Calculated properties

crystal & symmetry & method & density of states at the Fermi level [per eV per atom] \\
\hline
MgHf4Te8 & R-3m & r2SCAN+rVV10 & 0.38 \\
CrP2 & C2/m & DFT (r2SCAN) & 0.20 \\
Ga3Cu4PdCa2 & P-4m2 & DFT (r2SCAN) & 0.42 \\
Sn6PtSb & C2/m & DFT (r2SCAN) & 0.39 \\
RhCu2Zn3 & Cmmm & DFT (r2SCAN) & 0.33 \\
Zr2Co2Ir & Immm & DFT (r2SCAN) & 0.76 \\
RhNiYGe2 & I-4m2 & DFT (r2SCAN) & 0.49 \\
Ga2Mg6Ca & P4/mmm & DFT (r2SCAN) & 0.33 \\
Nb4Ru5Ir4 & I4/m & DFT (r2SCAN) & 0.61 \\
CaLaAg2 & Fm-3m & DFT (r2SCAN) & 0.79 \\
Zr2Rh2In3 & C2/m & DFT (r2SCAN) & 0.53 \\
Ti4CSb2 & Pbam & DFT (r2SCAN) & 0.68 \\
InAg2Mg & P63/mmc & DFT (r2SCAN) & 0.22 \\
Ir2Ta9S6 & P-62m & DFT (r2SCAN) & 0.35 \\
TlAg2CaF8 & P2/m & DFT (r2SCAN) & 0.30 \\
Sn3GaSc5 & P63/mcm & DFT (r2SCAN) & 0.92 \\